DFT results

With r²SCAN+rVV10, we obtain for one Au atom on free-standing monolayer h-BN with a single N vacancy (where it lands from below) a net atomic charge of Au from Bader analysis of -0.55 e, a Hirshfeld-partitioned spin magnetization on Au of 0.00 μ_B, a net magnetic moment (spin) of 0 μ_B and a closest Au–B distance of 2.07 Å.

Calculations on Au_Nb at the (112) CTB in Nb (Im-3m) (translated along the interface relative to the ideal geometry) with DFT-r2SCAN yield a net atomic charge of Au from Bader analysis, site nearest the fault plane of -1.62 e, a shortest interatomic distance from Au at the site adjacent to the fault plane (closest site) of 2.855 Å, a net atomic charge of Au from Bader analysis, far from the fault of -1.65 e, a distance between Au and its closest neighboring atom, far from the fault of 2.898 Å and a relaxation volume at a bulk-like site far from the fault plane of -2.1 Å³.

With DFT-r2SCAN, we obtain for Au on Ti's site in amorphous Ti42C17N41 (mean over sites) (remark: a learned potential made the glass) a net atomic charge of Au from Bader analysis of 0.23 e, a Bader atomic volume of Au of 17.8 Å³, an Au magnetic moment of 0.0 μ_B and a dNN of Au of 2.08 Å.

With DFT-r2SCAN, we obtain for substitutional Au on the Ag site at the maximum of the generalized stacking fault energy (GSFE) curve for 1/6[11-2] slip on the (111) plane in Ag (Fm-3m) a net atomic charge of Au from Bader analysis, site nearest the fault plane of -0.37 e, a shortest interatomic distance from Au at the site adjacent to the fault plane (closest site) of 2.841 Å, a net atomic charge of Au from Bader analysis, far from the fault of -0.37 e, a distance between Au and its closest neighboring atom, far from the fault of 2.905 Å and a relaxation volume at a bulk-like site far from the fault plane of 0.2 Å³.

Calculations on a single Au adatom on free-standing pristine graphene under 6% biaxial tensile strain (at its adsorption site) with r²SCAN+rVV10 yield a net atomic charge of Au from Bader analysis of -0.04 e, a Hirshfeld-partitioned spin magnetization on Au of 0.72 μ_B, a net magnetic moment (spin) of 1 μ_B and a closest Au–C distance of 2.23 Å.

With DFT-r2SCAN, we obtain for Au on Pt's site at the coherent twin boundary on (111) in Pt (Fm-3m) a net atomic charge of Au from Bader analysis, site nearest the fault plane of 0.03 e, a shortest interatomic distance from Au at the site adjacent to the fault plane (closest site) of 2.809 Å, a net atomic charge of Au from Bader analysis, far from the fault of 0.04 e, a distance between Au and its closest neighboring atom, far from the fault of 2.802 Å and a relaxation volume at a bulk-like site far from the fault plane of 1.9 Å³.

With r²SCAN+rVV10, we obtain for one Au atom on free-standing monolayer 1H-WS2 with a vacancy of one W and three of its S neighbours (cut from the upper face) (where it lands from above) a net atomic charge of Au from Bader analysis of -0.18 e, a Hirshfeld-partitioned spin magnetization on Au of 0.01 μ_B, a net magnetic moment (spin) of 1 μ_B, a closest Au–S distance of 2.51 Å and a closest Au–W distance of 2.66 Å.

With DFT-r2SCAN, we obtain for Au migration by the vacancy mechanism in TaSi2 (P6222) (on Si's site, paired with a vacancy of Si) a Bader charge of Au in the lowest-energy configuration of -0.98 e, a m_Au, lowest-energy state of 0.0 μ_B, a relaxation volume in the lowest-energy state of 5.5 Å³, a closest Au-Si contact in the lowest-energy structure of 2.62 Å and a closest Au-Ta contact in the lowest-energy structure of 2.68 Å.

With DFT-r2SCAN, we obtain for Au on Si's site in MoSi2 (I4/mmm) a q_Bader(Au) of -0.99 e, a local magnetic moment on Au of 0.0 μ_B, a relaxation volume ΔV_rel of 7.6 Å³, a nearest Au–Si separation of 2.57 Å and a nearest Au–Mo separation of 2.69 Å.

Calculations on substitutional Au on the Ta site at the maximum of the generalized stacking fault energy (GSFE) curve for 1/2[1-11] slip on the (110) plane in Ta (Im-3m) with DFT-r2SCAN yield a net atomic charge of Au from Bader analysis, site nearest the fault plane of -1.61 e, a shortest interatomic distance from Au at the site adjacent to the fault plane (closest site) of 2.821 Å, a net atomic charge of Au from Bader analysis, far from the fault of -1.64 e, a distance between Au and its closest neighboring atom, far from the fault of 2.902 Å and a relaxation volume at a bulk-like site far from the fault plane of -1.9 Å³.

Calculations on an extra Au atom in amorphous TiN (relaxed from the largest voids, mean over sites) with DFT-r2SCAN (remark: a learned potential made the glass) yield a net Bader charge on Au at the saddle point of the lowest-barrier jump of -0.77 e, an atomic volume of Au from Bader analysis, saddle point of the easiest hop of 22.7 Å³, an Au magmom at the transition state of the easiest hop of 0.0 μ_B and a minimum Au–neighbour separation at the saddle point of the most facile hop of 2.33 Å.

With DFT-r2SCAN, we obtain for substitutional gold on an nickel site in a-Zr61Ni39 (mean value over the sites sampled) (remark: a learned potential made the glass) a net atomic charge of Au from Bader analysis of -1.68 e, a Bader atomic volume of Au of 24.5 Å³, an Au magnetic moment of 0.0 μ_B and a dNN of Au of 2.60 Å.

With DFT-r2SCAN, we obtain for an extra Au atom in amorphous Ta50C25N25 (relaxed from the largest voids, mean over sites) (remark: a learned potential made the glass) an electrons lost by Au at its resting site (Bader analysis) of -0.85 e, a volume assigned to gold at rest by Bader partitioning of the charge density of 19.6 Å³, a magnetic moment on Au at its relaxed site of 0.0 μ_B and a first-neighbour distance of the Au atom at its local energy minimum of 2.35 Å.

Calculations on an added Au atom in a-Ta4N5 (inserted into the largest voids, then relaxed, average over sites) with DFT-r2SCAN (remark: a learned potential made the glass) yield a net Bader charge on Au at the saddle point of the lowest-barrier jump of -0.53 e, an atomic volume of Au from Bader analysis, saddle point of the easiest hop of 22.8 Å³, an Au magmom at the transition state of the easiest hop of 0.0 μ_B and a minimum Au–neighbour separation at the saddle point of the most facile hop of 2.22 Å.